Calculated properties

Al4Hf2ZrC6 [R3m], Sn on the Al site (SnAl) (site 3 of 4), 1 in 16 by r²SCAN+SOC (remark: doubtful: it includes the strain energy of another functional's geometry) -> substitution energy 2.11 eV
SrMg2Rh [Cmcm], Li substituting for Mg, 1 in 16 by GGA-PBEsol -> substitution energy 0.41 eV
beta-mercury tetraborate, Al on the Hg site (AlHg), 1 in 4 by r²SCAN+D4 -> substitution energy -3.31 eV
Hf2TiNbSi8 [Pm], Zr on the Hf site (ZrHf) (site 1 of 2), 1 in 4 by rev-vdW-DF2 (remark: doubtful: it includes the strain energy of another functional's geometry) -> substitution energy -0.16 eV
InSnBr3 [R3c], Mn on the In site (MnIn), 1 in 6 by r²SCAN (remark: doubtful: it includes the strain energy of another functional's geometry) -> substitution energy 0.86 eV
ε-iron monosilicide, Ni on the Fe site (NiFe), 1 in 16 by GGA-PBEsol -> substitution energy 0.12 eV
La3Y2Se6 [C2/m], Te substituting for Se (next to 3 Y), 1 in 18 by r²SCAN+D3(BJ) -> substitution energy 0.87 eV
MgC2 (magnesium dicarbide) [P4_2/mnm], Mo on the Mg site (MoMg), 1 in 16 by GGA-PBEsol -> substitution energy 2.02 eV